1. reaction CoH(PF₃)₄* → CoH(PF₃)₃* + PF₃* on Co/Si-terminated CoSi(100) precovered with 5.1 CH₃ per nm², periodic surface cell of 1.56 square nanometres: RPBE//rev-vdW-DF2 (remark: only an estimate, as no saddle converged; the clean surface's value is doubtful) change in transition-state energy from the clean surface, with both energies relative to the gas 1.89 eV
2. uncovered (0001) face of ruthenium, band of the in-plane vibration of H bonded to three Ru (the lower in wavenumber of 2 such; one mode per cell) at the reacting site after the step C5H5* → C5H4* + H* (earlier: Cp is adsorbed alone), slab model with a cell area of 1.0 nm²: r²SCAN+rVV10 (remark: such values missed their lab check in r2SCAN+rVV10; the product may have lower forms) harmonic normal-mode frequency 730 cm-1, harmonic frequency with H replaced by D 516 cm-1
3. gaseous TaF(NH2), name: amidofluorotantalum: G0W0@ωB97X-D3(BJ)//ωB97X-D3(BJ) (remark: not checked against measurements; a ground state's spin is unsure) binding energy of occupied level 1, counted from the highest, with levels of like energy grouped 7.1 eV, binding energy of occupied level 2, counted from the highest, with levels of like energy grouped 7.7 eV, binding energy of occupied level 3, counted from the highest, with levels of like energy grouped 7.8 eV, binding energy of occupied level 4, counted from the highest, with levels of like energy grouped 11.0 eV, binding energy of occupied level 5, counted from the highest, with levels of like energy grouped 13.9 eV, binding energy of occupied level 6, counted from the highest, with levels of like energy grouped 15.0 eV
4. organosilicate glass (SiCOH) with 25% of its bridges as Si-CH₂-Si (Si₃₂C₁₆O₄₈H₃₂ model), reaction Si-O + CH3OH → Si-OCH3 + H-O of one molecule with one Si-O bond, attack at the Si of one SiO3C1 unit, 1.62 Å bond taken as typical, leaving O shared by 2 Si with a bridging angle of 133°: rev-vdW-DF2 on r²SCAN+rVV10 geometries (remark: the same calculation in r2SCAN+rVV10 missed its lab check on reaction energies; the glass is a bond-switching model) reaction energy ΔE referenced to the isolated molecule and the bare glass, negative if favorable 1.02 eV
5. bare Ir(111), ordered monolayer of the thiol C11H22S (R-SH → RS* + ½ H2, R = undec-10-enyl), 4.49 molecules per nm², 2 per cell: BEEF-vdW on rev-vdW-DF2 geometries (remark: not checked against measurements) bare-surface work function Φ_0 5.72 eV
6. In-Ga-Zn oxide (amorphous, 4:1:1 metal atomic ratio), O atom (bonded to 2 In and 1 Ga; to 3 In and 1 Ga without the defect; 2.90 Å from the defect) at an O vacancy holding two H (charge +2; as one H on metal and a hydroxyl; the missing O was bonded to 3 In; nearest metals In at 2.1 Å, In at 2.1 Å, In at 2.2 Å, In at 3.0 Å and In at 3.5 Å): DFT (r2SCAN) (remark: not checked against measurements; a learned potential made the glass; the structure isn't a minimum in HSE06; without the cell's charged background, about 0.2 eV higher per unit of positive charge; with the core hole its sign may differ) initial-state O 1s core-level binding energy shift relative to the O average in the defect-free film 0.57 eV, O 1s BE shift (initial state only, same atom, defective minus pristine) 0.06 eV
7. amorphous In-Zn-O with In:Zn = 1:3, Zn atom (bonded to 4 O; 3.96 Å from the defect) at interstitial H (charge -1; as a hydroxyl; nearest metals Zn at 2.4 Å, Zn at 2.9 Å, In at 2.9 Å, Zn at 2.9 Å and In at 3.0 Å): DFT (r2SCAN) (remark: such values missed their lab check; a learned potential made the glass; it may ionize in a larger cell; metals trap two of the electrons, and in HSE06 such forms are almost never as stable as charge +1; includes a lasting rearrangement of the glass; the sign means little, as η is near 1) ⁶⁷Zn quadrupole coupling constant (C_Q) -16.8 MHz, EFG tensor asymmetry 0.94
8. diamond-cubic germanium (Fd3̄m), H interstitial defect (Hᵢ), at the measured lattice, charge 0, spin 1/2, about D3d symmetry, nucleus: Ge with 4 Ge at 2.45 Å, 4.02 Å from the atom with the most spin, mean of 12 alike: r²SCAN on HSE06 geometries (remark: this charge is never the stable one; probably depends on the cell's size; the isotropic part lacks core polarization) isotropic ⁷³Ge hyperfine constant -6.34 MHz, b(⁷³Ge) (hyperfine tensor with A∥ = a + 2b) 0.05 MHz
9. Br-for-NH₂ exchanged GaN(101̄0) at 6.1 per nm², with one NH₂ on each top Ga and one H on each top N before the exchange, in-plane supercell area: 0.99 nm2: r²SCAN+rVV10 mean net atomic charge (Bader) of added Br with 1 Ga neighbours -0.54 e, d(Br-Ga), mean for added Br bonded to 1 Ga 2.313 Å
10. h-boron nitride, complex formed by antisite B on the N sublattice and antisite B on the N sublattice (B_N–B_N), at the measured lattice, charge +1, spin 1/2, about Cs symmetry, nucleus: B with 3 N at 1.40 to 1.43 Å, 3.83 Å from the atom with the most spin: r²SCAN on HSE06 geometries e²qQ/h for ¹¹B 3.96 MHz, spin-up minus spin-down electron count in the atom's Voronoi cell -0.001 electrons
11. amorphous In-Ga oxide (In:Ga = 1:2), O atom (bonded to 1 In and 2 Ga; 2.68 Å from the defect) at an O vacancy (charge 0; the missing O was bonded to 3 Ga; nearest metals Ga at 1.5 Å, Ga at 1.6 Å, Ga at 2.6 Å, In at 3.1 Å and Ga at 3.4 Å): LAK on r²SCAN geometries (remark: such values missed their lab check; a learned potential made the glass) electric quadrupole coupling constant C_Q of the O-17 nucleus 5.03 MHz
12. amorphous Ga-Zn-O with Ga:Zn = 1:5, Zn atom (bonded to 4 O; 3.85 Å from the defect) at an O vacancy (charge +2; the missing O was bonded to 1 Ga and 2 Zn; nearest metals Ga at 2.4 Å, Zn at 2.7 Å, Zn at 2.7 Å, Zn at 2.7 Å and Zn at 2.8 Å): LAK on r²SCAN geometries (remark: such values missed their lab check; a learned potential made the glass) ⁶⁷Zn quadrupole coupling constant (C_Q) -16.9 MHz
13. MoC (P-6m2), La migration by the vacancy mechanism, on Mo's site, paired with a vacancy of Mo: PBEsol on r²SCAN geometries (remark: not checked against measurements; the host rearranges differently round the pair and the lone vacancy) E_b(solute–vacancy), with E_b > 0 for attraction 2.95 eV
14. zinc blende indium phosphide (F4̄3m), Ta interstitial defect (Taᵢ), at the energy minimum of the migration path: DFT (r2SCAN) (remark: this method missed its lab check) lowest eigenvalue of the elastic dipole tensor in charge state +4, with the Fermi level at the VBM (positive for lattice expansion) 14.2 eV, middle eigenvalue of the elastic dipole tensor, charge state +4, E_F at the valence band maximum (positive for lattice expansion) 14.6 eV, highest principal component of the elastic dipole tensor, P_max (charge state +4, Fermi level at the valence band maximum, positive for expansion of the host) 15.9 eV
15. In-Ga-Zn oxide (amorphous, 3:2:1 metal atomic ratio), O atom (neighbours Ga at 1.90 Å (which has 5 O), Zn at 1.97 Å (4 O), In at 2.19 Å (6 O), In at 2.23 Å (6 O)), quenched structure 8, no defects, broadening of 1 eV, energy axis shifted so the ZnO peak matches experiment: r²SCAN with half a core hole (remark: such values missed their lab check; a learned potential made the glass) oxygen K-edge photoabsorption onset (defined by σ reaching 0.25 Mb) 532.65 eV, O K-edge XAS centroid (528–548 eV) 538.88 eV, O K-edge XAS peak position (1st of 3 peaks) 534.8 eV, E_peak (O K-edge XAS, 2nd of 3 peaks) 536.9 eV, E_peak (O K-edge absorption, peak 3 of 3) 539.5 eV
16. aqueous [TaO(C5H7O2)2(OH)], octahedral, singlet, ligand bound by 4 carbonyl O; ligand, in any protonation state: acetylacetonate: ωB97M-V/SMD//B3LYP-D4 with 12 explicit outer waters summed IAO partial charge of the outer waters -0.19 e
17. amorphous SiO_x network with stoichiometry x = 1.5 (represented by Si₄₄O₆₆), one triplet O2 molecule, at one cell's bottleneck, in a ring of 7 Si and 5 O atoms, centred 2.14 Å from the nearest atom of the undisturbed glass, closest contact O to O 2.55 Å: r²SCAN on r²SCAN+rVV10 geometries (remark: not checked against measurements; the glass is a bond-switching model; the search can miss sites where the gas takes an electron or reacts) permeation activation energy E_P (maximum along the most favorable pathway through the glass, measured from the free gas) 0.77 eV, diffusion barrier (highest point on the lowest-barrier path through the glass, relative to the lowest-energy site) 0.85 eV
18. hexafluoroacetylacetone (enol) adsorbed on hydroxylated bixbyite In2O3(111), with 3.4 bridging OH per nm², molecular adsorption, coverage 0.56 nm⁻²: r²SCAN+rVV10 (remark: not checked against measurements; at best metastable, as a reacted form is lower in r2SCAN+rVV10) binding energy to the surface (negative if bound) -1.64 eV
19. CCHCHCHC* → CCHCHCC* + H* on the Al-terminated D0₂₃ ZrAl₃(110) surface: harmonic transition-state theory on r²SCAN+rVV10//rev-vdW-DF2 (remark: the same calculation in rev-vdW-DF2 missed its lab check on barriers) lg(k_fwd/s⁻¹) at 200 °C 2.4, lg(k_fwd/s⁻¹) at 300 °C 4.3, lg(k_fwd/s⁻¹) at 400 °C 5.6, 300 °C reverse rate constant per site at unit coverages, log10(k/s⁻¹) 4.3
20. first transition state in the aqueous cleavage of the Si-F bond of Si(OH)3-F by water, no further explicit waters, etchant at 1 mol/L, associative path; at this point: Si-O forms: B3LYP-D4/C-PCM Si–F distance to the leaving group 1.634 Å, magnitude of the imaginary wavenumber 115 cm-1, Si···O distance for the bond being formed 2.576 Å, attack angle relative to the bond to the leaving group 179 degrees
21. cubic magnesium oxide (Fm3̄m), complex formed by a Sc-on-Mg substitution and a B-on-Mg substitution (Sc_Mg–B_Mg), q = -1, S = 1/2, approximate Cs symmetry: PBEsol on HSE06 geometries total spin population on the B atoms 0.52 electrons, total spin population on the Mg atoms 0.08 electrons, total spin population on the O atoms 0.24 electrons, total spin population on the Sc atoms 0.16 electrons
22. reaction of WOF₄ with CH₃SH to form WO(CH₃S)F₃ and HF in the gas phase: CCSD(T)//ωB97X-D3(BJ) (remark: the same calculation in ωB97M-V missed its lab check on activation energies; the saddle lies below the separated products; its basis overbinds saddles with such heavy atoms, so the barrier is probably too low) enthalpic barrier at 298 K from infinitely separated reactants along the singlet reaction path 38.0 kJ/mol
23. orthorhombic nickel monosilicide (Pnma), vacancy-assisted Ca migration, substitutional on the Si site, paired with a Si vacancy, b < a < c setting: DFT (r2SCAN) Bader charge on Ca in the most stable configuration 1.31 e, local magnetic moment on Ca in the most stable configuration 0 Bohr magnetons, defect-induced volume change upon relaxation, lowest-energy state 6.7 Å^3, shortest Ca-Ni distance in the lowest-energy state 2.63 Å, shortest Ca-Si distance in the lowest-energy state 2.82 Å
24. gas-phase dissociative ionization e⁻ + RhCp(OH2) → RhCp + H2O⁺ + 2 e⁻: CCSD(T)//ωB97X-D3(BJ) (remark: not checked against measurements) thermochemical threshold E_th(0 K) 13.18 eV
25. Si-Si oxidation by ClO⁻(aq) at SiF₂-Si (edge of H-passivated Si10 cage, Si(100) cluster model), etchant conc. 1 M, single-step oxidation, 3 added explicit H₂O: PBE0-D3(BJ)/SMD//B3LYP-D4 (remark: this method missed its lab check; rough, as its top isn't a saddle; only the oxidant's O transfer was searched, and its Cl transfer may be much faster) maximum Gibbs energy rise from the reactants or any minimum to a later transition state at 25 °C 44.5 kJ/mol, log₁₀(k_TST/s⁻¹) per bond (25 °C, [etchant] = 1 M) 5.0
26. amorphous In-Zn oxide (In:Zn = 2:1), O atom (bonded to 3 In and 1 Zn; 3.14 Å from the defect) at interstitial H (charge -1; as H on metal; nearest metals In at 1.8 Å, In at 1.8 Å, In at 3.2 Å, In at 3.5 Å and In at 3.6 Å): DFT (r2SCAN) (remark: not checked against measurements; a learned potential made the glass; usually not the lowest form at this charge; includes a lasting rearrangement of the glass; without the cell's charged background, about 0.2 eV higher per unit of positive charge; with the core hole its sign may differ) initial-state O 1s core-level binding energy shift relative to the O average in the defect-free film -0.19 eV, O 1s BE shift (initial state only, same atom, defective minus pristine) 0.06 eV
27. amorphous In-Ga-Zn oxide (In:Ga:Zn = 2:1:3), O atom (bonded to 4 In; 3.78 Å from the defect) at an O vacancy holding one H (charge -1; as H on metal; the missing O was bonded to 1 In and 2 Zn; nearest metals Zn at 1.2 Å, In at 1.8 Å, Zn at 2.0 Å, Zn at 3.2 Å and Zn at 3.3 Å): DFT (r2SCAN) (remark: not checked against measurements; a learned potential made the glass; it may ionize in a larger cell; metals trap two of the electrons, and in HSE06 such forms are almost never as stable as charge +1; without the cell's charged background, about 0.2 eV higher per unit of positive charge; with the core hole its sign may differ) initial-state O 1s core-level binding energy shift relative to the O average in the defect-free film -0.23 eV, O 1s BE shift (initial state only, same atom, defective minus pristine) 0.01 eV
28. cubic diamond (carbon), complex formed by substitutional S and substitutional Mg (S_C–Mg_C), charge -1, spin 1/2, about Cs symmetry, nucleus: C with 4 C at 1.53 to 1.55 Å, 2.52 Å from the atom with the most spin, mean of 2 alike: hybrid DFT (HSE06) (remark: this charge is never the stable one; probably depends on the cell's size) smallest-magnitude principal component of the carbon-13 HFC tensor 24.3 MHz, intermediate-magnitude principal value of the ¹³C hyperfine tensor 25.1 MHz, A(¹³C) principal value (largest in magnitude) 26.4 MHz, core-polarization contribution to the ¹³C isotropic hyperfine coupling constant 0.43 MHz
29. Si–Sn bond cleavage in SiH₂(OH)-SnH₃ (a cluster model of SiGeSn) by HF₂⁻ in aqueous solution, extra explicit waters: 3, etchant: 1 M, mechanism: associative: r²SCAN-D4/SMD//B3LYP-D4 (remark: this method missed its lab check; rough, as its top isn't a saddle) maximum Gibbs energy rise from the reactants or any minimum to a later transition state at 25 °C 46.7 kJ/mol, log₁₀(k_TST/s⁻¹) per bond (25 °C, [etchant] = 1 M) 4.6
30. initially bare tetragonal SrTiO3(001), SrO-ended, after replacing 7.4 O per nm² by S, reaction O(surface) + H2S(g) → S(surface) + H2O(g), in-plane supercell area: 1.21 nm2: rev-vdW-DF2//r²SCAN+rVV10 (remark: not checked against measurements; a rebuilt layer, which a real surface needn't reach) average ΔE of reaction over the coverage range from zero to the present coverage -0.20 eV, mean energy of reaction for raising the coverage from 5.0 per nm² to this value 0.73 eV
31. amorphous Ga-Zn-O with Ga:Zn = 1:2, Zn atom (neighbours O at 1.90, 1.95 and 2.06 Å; H at 1.66 Å; nearest metal Zn at 2.92 Å; 1.66 Å from the defect) at interstitial H (charge -1; as H on metal; nearest metals Zn at 1.7 Å, Ga at 1.7 Å, Zn at 2.7 Å, Zn at 3.0 Å and Zn at 3.1 Å): LAK ΔSCF on r²SCAN geometries (remark: not checked against measurements; a learned potential made the glass; usually not the lowest form at this charge; without the cell's charged background, about 0.2 eV higher per unit of positive charge) ΔBE(Zn 2p) relative to the Zn mean in the defect-free film -0.05 eV
32. clean (001) surface of monoclinic HfO₂, ordered monolayer of the carboxylic acid C12H22O2 (R-COOH → RCOO* + H*, R = undec-10-enyl, H* on a surface anion), areal density 3.79 nm⁻², 1-molecule supercell: optB88-vdW on rev-vdW-DF2 geometries (remark: not checked against measurements; the surface may rebuild to a lower form; includes a rearrangement of the surface) monolayer formation energy per molecule from the uncoated substrate and the vapor (negative values favorable) -3.64 eV